Simulation summary

At the rVV10 level, MoCrSe6 (space group Pm) (external pressure of 1.5 GPa) (remark: doubtful) shows a density of states within about 0.2 eV of the Fermi level of 0.309 states/eV per atom.
At the WC level, TiMoRu2N2 (space group P4mm) shows a density of states within about 0.2 eV of the Fermi level of 0.771 states/eV per atom.
At the r2SCAN level, Pb2NbSnO6 (space group P4/mmm) shows a density of states within about 0.2 eV of the Fermi level of 0.316 states/eV per atom.
At the PBE level, YVO3 (space group Imma) ([010] axis strained uniaxially by +1%) shows a density of states within about 0.2 eV of the Fermi level of 0.523 states/eV per atom, a spin polarisation near the Fermi level of 99.98 % and a largest spin moment on one atom of 1.772 μB. As measured, unstrained YVO3 (phase not stated) has an ordered moment of 1 μB (for V, C-type phase between 77 and 116 K, noncollinear, neutron scattering).
At the PBEsol level, FeCoPt (space group Imm2) (+2% strain along the [010] axis, no transverse cell relaxation) shows a density of states within about 0.2 eV of the Fermi level of 1.131 states/eV per atom, a mean Fermi velocity of 2.742 10⁵ m/s, a spin polarisation near the Fermi level of -66.25 %, a largest spin moment on one atom of 2.729 μB, an energy relative to the unstrained cell of 4.126 meV/atom and a uniaxial stress, positive in tension of 5.318 GPa.
According to RPBE, TiWAgCu (space group P4mm) has a density of states within about 0.2 eV of the Fermi level of 1.036 states/eV per atom and a mean Fermi velocity of 2.668 10⁵ m/s.
According to LDA, ordered TiSi0.75Ge0.25 (space group Fmmm) ([001] axis strained uniaxially by +2.4%) has a density of states within about 0.2 eV of the Fermi level of 0.638 states/eV per atom.
At the WC level, Sn2GeC (space group P3m1) (remark: doubtful) shows a density of states within about 0.2 eV of the Fermi level of 0.215 states/eV per atom.
According to LDA, La2MnFeO6 (space group R-3) ([0001] axis strained uniaxially by +1%) (remark: not the ground state) has a density of states within about 0.2 eV of the Fermi level of 0.292 states/eV per atom, a spin polarisation near the Fermi level of -100 % and a largest spin moment on one atom of 3.779 μB.
According to PBEsol, TiHfCN (space group P4/mmm) ((001) in-plane biaxial strain of -1%) has a density of states within about 0.2 eV of the Fermi level of 0.273 states/eV per atom, a mean Fermi velocity of 7.060 10⁵ m/s, an energy relative to the unstrained cell of 4.995 meV/atom and a mean in-plane stress, positive in tension of -7.538 GPa.
At the SCAN level, Ni2AuPb (space group Fm-3m) (constrained to the Ni2AuSn lattice) shows a density of states within about 0.2 eV of the Fermi level of 0.505 states/eV per atom, a mean Fermi velocity of 6.928 10⁵ m/s and a largest spin moment on one atom of 0.000 μB.
According to PBE, TaPbSe2 (space group P-6m2) has a density of states within about 0.2 eV of the Fermi level of 0.405 states/eV per atom and a mean Fermi velocity of 5.203 10⁵ m/s.
At the PBEsol level, TiNb3CN3 (space group P4/mmm) (under biaxial strain of +2% in the (001) plane, other dimensions fixed) (remark: doubtful: the k-mesh, or the interpolation on it, may be too coarse) shows a density of states within about 0.2 eV of the Fermi level of 0.507 states/eV per atom.
According to r2SCAN, MoReS2Se2 (space group P3m1) (external pressure of 1.5 GPa) has a density of states within about 0.2 eV of the Fermi level of 0.446 states/eV per atom.
At the r2SCAN level, a two-dimensional crystal of MoReS4 (under an in-plane biaxial strain of +1.6%) shows a density of states within about 0.2 eV of the Fermi level of 0.459 states/eV per atom, an energy relative to the unstrained cell of 2.209 meV/atom and a mean in-plane stress, positive in tension of 1.077 N/m.
According to RPBE, CsCl-type RuSi (space group Pm-3m) has a density of states within about 0.2 eV of the Fermi level of 0.129 states/eV per atom, a shear modulus (Hill average) of 103.8 GPa, a Young's modulus (Hill average) of 273.3 GPa, an elastic constant C11 of 484.3 GPa, an elastic constant C12 of 130.8 GPa and an elastic constant C44 of 71.54 GPa.